an isolated pair of neutral Tc and Ag atoms, lowest electronic state found, head-on collision, by centre-of-mass energy | scalar-relativistic MP2 (remark: not checked against measurements) | r_min at 1 eV: 2.045 angstrom | r_min at 3 eV: 1.916 angstrom | r_min at 100 eV: 1.157 angstrom | r_min at 300 eV: 0.922 angstrom | r_min at 1000 eV: 0.695 angstrom
ClF₃ on mono-Cl-terminated Si(100)-(2×1), both dimer atoms carrying one Cl each, undissociated, 0.85 molecules/nm² | r2SCAN+rVV10 (remark: at best metastable, as a reacted form is lower in r2SCAN+rVV10) | net atoms-in-molecules (Bader) charge on the adsorbate: -0.01 e | VL shift upon adsorption: 0.05 eV